Computed values

HSE06+D3(BJ) gives Sb3Ga3N5As in P3m1, no. 156 (+1% biaxial strain in the (0001) plane, other dimensions held) a theoretical band gap of 0.0 eV.